Computed values

Q: What does r²SCAN+rVV10 with HSE06 band edges give for an interstitial H atom in 1T-ZrS2 (remark: further charges may be stable)?
A: The (+1/−1) CTL above the VBM is 1.62 eV and the (+1/−1) CTL below the CBM is 0.05 eV.